We ran transition-state theory on rev-vdW-DF2//r²SCAN+rVV10 on the reaction HfCp(NMe2)3 → C11H22HfN3* + H* (by C-H scission; HfCp(NMe2)3 = (cyclopentadienyl)tris(dimethylamido)hafnium) at a full inhibitor layer of thiophene (bound by thiophene → C4H3S* + ½ H2; 4.7 per nm²) on pristine Cu(111) (1.48 nm² cell, gas at 10 Pa) (remark: not checked against measurements; a product has no bond to the surface, and might desorb; with estimated vibrations) and found that its log10 of the reverse rate constant in s⁻¹ at 250 °C is 6.2.

When the reaction [C2H5O]* + MoF6 → F* + [C2H5O]MoF5* at a full inhibitor layer of ethanol (bound by EtOH → C2H5O* + ½ H2; 6.7 per nm²), less one molecule per cell, on pristine W(110) (1.48 nm² cell, gas at 10 Pa) is calculated with transition-state theory on r²SCAN+rVV10 (remark: not checked against measurements; each molecule is taken to wait as the bound ion; from a constrained structure, not a true saddle; other bonds change too; the reference layer relaxed to a lower form; the top is only an upper limit; the top may be a constrained point on the way into the layer; with estimated vibrations), the log10 of the reverse rate constant in s⁻¹ at 400 °C is -2.9 and the log10 of the reaction probability per surface collision at 400 °C is 0.0.

When the reaction F* + Hf(NMe2)4 → NMe2* + HfF(NMe2)3 (Hf(NMe2)4 = tetrakis(dimethylamido)hafnium) on (111)-oriented TiN terminated by a full monolayer of fluorine instead of the next plane of nitrogen (0.93 nm² cell, gas at 10 Pa) is calculated with transition-state theory on r²SCAN+rVV10 (remark: this method missed its lab check on sticking probabilities; crowded by its periodic images; the product isn't quite the equation's; the saddle may be that of another motion), the log10 of the reverse rate constant in s⁻¹ at 250 °C is 10.8.

When the reaction Hf(NMe2)4 → HfC8H24N4(H)* (in which the surface's O-H bond parts, with what it took from the surface in brackets; Hf(NMe2)4 = tetrakis(dimethylamido)hafnium) at a full inhibitor layer of isopropanol (bound by iPrOH + OH* → C3H7O* + H2O; 5.0 per nm²) on amorphous HfO$_{2}$ surface with an OH density of 6.7 nm⁻² (1.19 nm² cell, gas at 10 Pa) is calculated with transition-state theory on optB88-vdW//r²SCAN+rVV10 (remark: not checked against measurements; a product has no bond to the surface, and might desorb; one patch of a glass that a learned potential made; with estimated vibrations), the log10 of the reverse rate constant in s⁻¹ at 250 °C is 7.9.

We ran transition-state theory on optB88-vdW//r²SCAN+rVV10 on the reaction CCTBA → Co2(CO)5(C6H10)* + CO* (CCTBA = dicobalt hexacarbonyl tert-butylacetylene) at a full inhibitor layer of aniline (bound by aniline → C6H6N* + ½ H2; 1.9 per nm²) on pristine Ru(0001) (1.57 nm² cell, gas at 10 Pa) (remark: not checked against measurements; from a constrained structure, not a true saddle; other bonds change too; the top may be a constrained point on the way into the layer; with estimated vibrations) and found that its log10 of the reverse rate constant in s⁻¹ at 250 °C is -11.5.